Calculated properties

r²SCAN+rVV10//rev-vdW-DF2 predicts that CN(ads) on NbSi$_2$(10$\bar{1}$2) with Si termination (remark: the same calculation in rev-vdW-DF2 missed its lab check) has an E$_f$ [CH$_4$(g)/NH$_3$(g)/H$_2$(g) reference] of 2.22 eV. rev-vdW-DF2 predicts that the reaction Pt(CH2)(CH3)2(Cp)* → Pt(CH3)2(Cp)* + CH2* on Si-terminated PtSi(011) (axes b < a < c) (remark: this method puts whole depositions too far uphill) has a ΔE$_{rxn}$ (species adsorbed separately) of 0.08 eV.